DFT results

an isolated system of two neutral lutetium atoms (lowest-energy spin-unrestricted solution found) was studied in scalar-relativistic r2SCAN, where its ⟨S²⟩ at 2.6 Å equals 2.73.